According to DFT (LDA), rhombohedral CuAlSe2 (copper aluminum selenide) [R-3m, rhombohedral] has a calculated smallest direct gap of 1.629 eV. Experiment gives CuAlSe2 (I-42d) a band gap of 2.7 eV.
At the MS2 level, SiGe7 [P-43m] shows a calculated smallest direct gap of 0.852 eV.
At the HSE03 level, tetragonal ScGe2NbO8 [I-4, tetragonal] shows a calculated smallest direct gap of 4.219 eV.
At the GW (G₀W₀@PBEsol) level, cubic Sr2HfSnO6 [Fm-3m, cubic] shows a calculated smallest direct gap of 5.744 eV.
According to HSE06@PBE, rhombohedral InAl3O6 [R3, rhombohedral] (under biaxial strain of +2.4% in the (0001) plane) has a calculated smallest direct gap of 5.053 eV.
At the GW (G₀W₀@PBE) level, trigonal Zn2NI [P3m1, trigonal] shows a calculated smallest direct gap of 0.752 eV.
At the DFT-PBEsol level, rhombohedral In3AlAs4 [R3m, rhombohedral] (under biaxial strain of -1.5% in the (0001) plane) (remark: doubtful: the gap is so narrow that the bands may be crossed or inverted) shows a calculated smallest direct gap of 0.079 eV.
At the PW91 level, 2H-InCuO2 [P63/mmc] (at 3 GPa) shows a calculated smallest direct gap of 0.633 eV.
According to HSE06@PBE, orthorhombic Hf2SnGeO8 [Immm, orthorhombic] (+2.4% uniaxial deformation along [100], cell otherwise fixed) has a calculated smallest direct gap of 3.575 eV.
At the HSE06@PBE level, monoclinic GaAl5P2Sb4 [Cm, monoclinic] (+4.5% uniaxial strain parallel to [010]) shows a calculated smallest direct gap of 0.820 eV.
At the revPBE level, monoclinic Sc2InN3 [C2/m, monoclinic] shows a calculated smallest direct gap of 1.367 eV.
According to DFT-HSE06, tetragonal SrCaTi2O6 [I-42m, tetragonal] (under biaxial strain of -4.5% in the (001) plane) has a calculated smallest direct gap of 3.902 eV.
At the HSE03 level, orthorhombic Sc3AlN4 [Pmmm, orthorhombic] (under biaxial strain of +1.5% in the (100) plane) shows a calculated smallest direct gap of 1.160 eV.
According to DFT (LDA), tetragonal KTaO2S [P4/mmm, tetragonal] has a calculated smallest direct gap of 0.825 eV.
At the HSE06@PBE level, an isolated sheet of SnSe2 (stannic selenide) shows a calculated smallest direct gap of 1.742 eV.
At the HSEsol level, BaCaTi2O6 [Pmm2] shows a calculated smallest direct gap of 4.270 eV.